Calculated properties

chalcopyrite MgSiN2 [I-42d], (110) surface, 8.1 Å film by PBE+D3(BJ) (remark: doubtful: it includes the strain energy of another functional's geometry) => surface energy 2.6 J/m²
ZrNb3B8 [P6/mmm] by revPBE+SOC => average DOS within approximately ±0.4 eV of the Fermi level 0.312 states/eV per atom
tantala [Cmmm], (010) facet, t_film = 19.5 Å by r2SCAN+D3(BJ)-ATM => IP 5.9 eV
hafnia [P4_2/nmc], nitrogen substitutional on oxygen, 25% N doping, -2% biaxial strain in the (001) plane by DFT-PBE (remark: doubtful: the moment doesn't fit the electron count, so bands are partly filled on this k-mesh) => total spin moment per cell 0.645 μ_B, maximum site-projected spin moment 0.209 μ_B
ScNbS4 [P2/m], sheet, 2 layers by PBE+D3(BJ) => average DOS within approximately ±0.2 eV of the Fermi level 0.108 states/eV per atom
BiSbIBr5, 2D slab by DFT-PBE => average nearest-neighbor distance ⟨dNN⟩ 2.877 Å, separation of the outermost nuclei along the surface normal 3.556 Å, cell length a 7.298 Å, unit-cell parameter b 7.405 Å, mean I–neighbor distance (2 nearest neighbors) 3.069 Å, mean Br–neighbor distance (2 nearest neighbors) 2.881 Å
CaLaAlO4 [I4mm] by MACE-MPA-0 (machine-learned potential) => ΔEf -3.3 eV/atom
Ta2Si [I4/mcm], Sn substituting for Si, 12.5% Sn by r2SCAN+SOC => average DOS within approximately ±0.4 eV of the Fermi level 0.507 states/eV per atom
L12 AgPt3 [Pm-3m], (111) surface, 9.1 Å film by RPBE => WF 5.1 eV
CaHgF4 [Cmmm], (100) facet, t_film = 10.9 Å by HSE06@PBE => calculated VBM–CBM gap 3.9 eV
Nb2W3Mo2 [C2/m] by PET-OMat-S (machine-learned potential) => lowest zone-center optical phonon frequency (negative if imaginary) 110.0 cm-1
ScAlN2 [P4/mmm], (110) facet, t_film = 6.4 Å by DFT (LDA) => IP 3.9 eV
Fe2Ni2B3 [C2/c] by DFT-PBEsol => spin polarisation in the vicinity of the Fermi level -31.92 %, maximum site-projected spin moment 1.291 μ_B
WMoSe2Te2 [P-6m2], neutral native tungsten interstitial, 24-atom cell, μi = μi(pure element) by DFT-r2SCAN (remark: doubtful: it includes the strain energy of another functional's geometry) => formation enthalpy 4.6 eV
WTiC2 [R-3m], neutral missing tungsten atom, simulation box of 28 atoms by DFT (LDA) => average DOS within approximately ±0.4 eV of the Fermi level 0.310 states/eV per atom
AuP2I [Pmma] by DFT-PBE => volume per atom 26 A^3/atom
zirconium monosulfide [P6_3/mmc], (10-10) facet, t_film = 5.8 Å by DFT (LDA) (remark: doubtful: it includes the strain energy of another functional's geometry) => surface energy 1.4 J/m²
CoNiGeSi [P2_1], (100) facet, t_film = 13.7 Å by DFT-PBEsol => average DOS within approximately ±0.2 eV of the Fermi level 0.458 states/eV per atom
Co3Au [Pm-3m] by LAK => magnetic moment 1.4 Bohr magnetons per atom
YNi2Si2 [I4/mmm], (100) facet, t_film = 3.9 Å by DFT-PBEsol => average DOS within approximately ±0.2 eV of the Fermi level 0.710 states/eV per atom
Ti8C5 [R-3m], neutral missing carbon atom (site 3 of 3), simulation box of 26 atoms by DFT-PBEsol => average DOS within approximately ±0.4 eV of the Fermi level 0.574 states/eV per atom
NaCaLaI6 [P312] by PET-OMat-S+D3(BJ) (machine-learned potential) => volume per atom 41 A^3/atom
BaMn2P2 [I4/mmm], (101) surface, 7.2 Å film by vdW-DF-C09 (remark: doubtful: it includes the strain energy of another functional's geometry) => surface energy 1.6 J/m²
SnSiO4 [Cmmm], (010) facet, t_film = 6.4 Å by DFT-PBEsol => average nearest-neighbor distance ⟨dNN⟩ 1.850 Å, geometric slab thickness excluding atomic radii 5.811 Å, shortest interatomic distance 1.736 Å